Calculated properties

r2SCAN on HSE06 geometries run on hexagonal La₂O₃, bismuth replacing lanthanum (Bi_La), charge +1, spin 1/2, about C3v symmetry, nucleus: La with 7 O at 2.38 to 2.75 Å, 5.32 Å from the atom with the most spin, mean of 3 alike (remark: this charge is never the stable one; the isotropic part lacks core polarization) finished: A_iso(¹³⁹La) = 13.8 MHz, anisotropic ¹³⁹La hyperfine coupling constant b (A∥ = a + 2b) = 4.98 MHz
DD-PBE0 on HSE06 geometries run on ordered Hf₀.₅Zr₀.₅O₂ [Pc], lanthanum-lanthanum pair (La_Hf–La_Zr), polar orthorhombic phase, Hf and Zr in alternate (001) planes, charge -1, spin 1/2, about C1 symmetry, nucleus: La with 8 O at 2.22 to 3.00 Å, part of the defect, 6.36 Å from the atom with the most spin (remark: this charge is never the stable one; the defect's images may have set the spin's place; the isotropic part lacks core polarization) finished: A_iso(¹³⁹La) = -0.55 MHz, anisotropic ¹³⁹La hyperfine coupling constant b (A∥ = a + 2b) = 0.10 MHz